Calculated properties

We ran r²SCAN+rVV10 on a surface W atom (bonded to 10 W; level with the surface's top heavy atom; one of 16 alike) of clean W(110) and found that its smallest bond length d(W–W) is 2.68 Å and its longest W-W bond distance is 3.16 Å.